DFT results

PET-OMat-S (machine-learned potential) gives trigonal GeSi5C6 (space group P31m, No. 157) (constrained to the SnSi5C6 lattice) (remark: without LO-TO splitting) a highest zone-center phonon frequency of 773 cm-1.
optB88-vdW predicts that tetragonal BaMo2As2 (space group I4/mmm, No. 139) (remark: without LO-TO splitting) has a highest zone-center phonon frequency of 279 cm-1.
PET-MAD-S 1.6 (machine-learned potential) predicts that HfSi4CGe4 (space group R3m) (remark: without LO-TO splitting) has a highest zone-center phonon frequency of 756 cm-1.
PET-OMat-S (machine-learned potential) gives rhombohedral ordered PtGe0.25Si0.75 (space group R3m, No. 160) (remark: without LO-TO splitting) a highest zone-center phonon frequency of 306 cm-1.
MACE-MPA-0 (machine-learned potential) predicts that ZrW2 (space group Fd-3m) (-3.6% biaxial strain in the (001) plane, other dimensions held) (remark: without LO-TO splitting) has a highest zone-center phonon frequency of 243 cm-1.
PBEsol gives Ba2STe (space group R-3m) (-1.5% biaxial strain in the (0001) plane) (remark: without LO-TO splitting) a highest zone-center phonon frequency of 176 cm-1.
MEAM (force field) gives hexagonal MoPt (space group P-6m2, No. 187) (biaxially strained by -1% in the (0001) plane) (remark: without LO-TO splitting) a highest zone-center phonon frequency of 338 cm-1.
rVV10 predicts that hexagonal AlBNSb (space group P-6m2, No. 187) (remark: doubtful: it relaxed to a cell whose proportions differ from the given one's by over 8%; without LO-TO splitting) has a highest zone-center phonon frequency of 914 cm-1.